Computed values

At the harmonic transition-state theory on rev-vdW-DF2 level, the reaction cyclo[CH(CH(CH3)2)CH2CH2CH(CH3)CH2CH2]* → cyclo[C(CH(CH3)2)CH2CH2CH(CH3)CH2CH2]* + H* on Ru(10-15) (remark: this method missed its lab check on barriers) shows a log10 of the forward rate coefficient in s⁻¹ at 200 °C of 6.9, a log10 of the forward rate coefficient in s⁻¹ at 300 °C of 7.9, a log10 of the forward rate coefficient in s⁻¹ at 400 °C of 8.6, a common logarithm of the rate constant of the back reaction in s⁻¹ per site, at 300 °C and unit coverages of 5.0 and a log10 γ at 300 °C, γ = reaction probability per gas-surface collision of 0.0.
At the harmonic transition-state theory on r²SCAN+rVV10//rev-vdW-DF2 level, Ta(CH3)3Cl2* → Ta(CH3)3Cl* + Cl* on the Al-terminated Al3Ta(110) surface (remark: the same calculation in rev-vdW-DF2 missed its lab check on barriers; an adsorbed state has a lower form, perhaps behind a barrier) shows a log10 of the forward rate coefficient in s⁻¹ at 200 °C of 8.2, a log10 of the forward rate coefficient in s⁻¹ at 300 °C of 8.8 and a log10 of the forward rate coefficient in s⁻¹ at 400 °C of 9.3.
At the harmonic transition-state theory on optB88-vdW//rev-vdW-DF2 level, CH3CO* dissociation to CH2CO* + H* at the (211) surface of iridium (remark: the same calculation in rev-vdW-DF2 missed its lab check on barriers) shows a log10 of the forward rate coefficient in s⁻¹ at 200 °C of 2.3, a log10 of the forward rate coefficient in s⁻¹ at 300 °C of 4.1, a log10 of the forward rate coefficient in s⁻¹ at 400 °C of 5.4 and a common logarithm of the rate constant of the back reaction in s⁻¹ per site, at 300 °C and unit coverages of 3.7.
At the harmonic transition-state theory on r²SCAN+rVV10//rev-vdW-DF2 level, NH2N* dissociation to NHN* + H* at the (111) surface of rhodium (remark: the same calculation in rev-vdW-DF2 missed its lab check on barriers; the slab's lower magnetic state isn't used) shows a log10 of the forward rate coefficient in s⁻¹ at 200 °C of 2.1, a log10 of the forward rate coefficient in s⁻¹ at 300 °C of 4.0, a log10 of the forward rate coefficient in s⁻¹ at 400 °C of 5.4 and a common logarithm of the rate constant of the back reaction in s⁻¹ per site, at 300 °C and unit coverages of 3.7.
According to harmonic transition-state theory on RPBE//rev-vdW-DF2, the reaction Ti(CH3)2* + H* → Ti(CH3)* + CH4* on Si-terminated C54-TiSi2(111) (remark: a lower path, on which other bonds change too, may exist) has a log10 of the forward rate constant in site⁻¹ s⁻¹ at 200 °C and unit coverages of 6.1, a log10 of the forward rate constant in site⁻¹ s⁻¹ at 300 °C and unit coverages of 7.4, a log10 of the forward rate constant in site⁻¹ s⁻¹ at 400 °C and unit coverages of 8.4 and a common logarithm of the rate constant of the back reaction in s⁻¹ per site, at 300 °C and unit coverages of -3.2.
At the harmonic transition-state theory on rev-vdW-DF2 level, AlCl3* → AlCl2* + Cl* on the Al-terminated Al3Ti(110) surface (remark: this method missed its lab check on barriers) shows a log10 of the forward rate coefficient in s⁻¹ at 200 °C of 10.2, a log10 of the forward rate coefficient in s⁻¹ at 300 °C of 10.7, a log10 of the forward rate coefficient in s⁻¹ at 400 °C of 11.0, a common logarithm of the rate constant of the back reaction in s⁻¹ per site, at 300 °C and unit coverages of 11.9 and a log10 γ at 300 °C, γ = reaction probability per gas-surface collision of 0.0.
According to harmonic transition-state theory on r²SCAN+rVV10//rev-vdW-DF2, SiCl_ads + H_ads -> HCl_ads + Si_ads on NiSi(111) (mixed Ni/Si-terminated) (remark: the same calculation in rev-vdW-DF2 missed its lab check on barriers) has a log10 of the forward rate constant in site⁻¹ s⁻¹ at 200 °C and unit coverages of -6.5, a log10 of the forward rate constant in site⁻¹ s⁻¹ at 300 °C and unit coverages of -3.1, a log10 of the forward rate constant in site⁻¹ s⁻¹ at 400 °C and unit coverages of -0.7 and a common logarithm of the rate constant of the back reaction in s⁻¹ per site, at 300 °C and unit coverages of 10.7.
At the harmonic transition-state theory on optB88-vdW//rev-vdW-DF2 level, the reaction CH2C(O)CHN(CH2)CH2O* → CH2NCHC(CH2)O* + HCHO* on Cu(111) (remark: the same calculation in rev-vdW-DF2 missed its lab check on barriers) shows a log10 of the forward rate coefficient in s⁻¹ at 200 °C of 5.1, a log10 of the forward rate coefficient in s⁻¹ at 300 °C of 6.7, a log10 of the forward rate coefficient in s⁻¹ at 400 °C of 7.8 and a common logarithm of the rate constant of the back reaction in s⁻¹ per site, at 300 °C and unit coverages of 10.7.